First-principles data

Compound & System & Method & Remark & F 1s binding energy shift relative to F bonded to H in gas-phase HF [eV] \\
\hline
(001)-oriented monoclinic HfO2 after surface hydroxylation (7.6 × 10¹⁴ OH/cm² in bridging sites) & F atom (bonded to H, and to Hf of the surface; donating an H bond to O) of intact adsorbed HF, coverage 0.95 per nm² & PBEsol ΔSCF on r2SCAN+rVV10 geometries & not checked against measurements; at best metastable, as a reacted form is lower & -3.12 \\